| Formula | Case | Functional | Remark | Zn 1s XPS binding energy shift (initial-state approximation) referenced to the mean of all Zn sites in the defect-free film [eV] | Zn 1s binding energy shift without final-state effects, relative to the same atom in the absence of the defect [eV] |
|---|---|---|---|---|---|
| InGaZnO<sub>4</sub> in a low-density amorphous state at 5.24 g/cm³ | Zn atom (bonded to 4 O; 2.45 Å from the defect) at interstitial H (charge -1; as H on metal; nearest metals In at 1.8 Å, Zn at 2.0 Å, Zn at 2.4 Å, Zn at 2.5 Å and In at 3.2 Å) | r2SCAN | not checked against measurements; a learned potential made the glass; usually not the lowest form at this charge; without the cell's charged background, about 0.2 eV higher per unit of positive charge; with the core hole its sign may differ | 0.07 | -0.10 |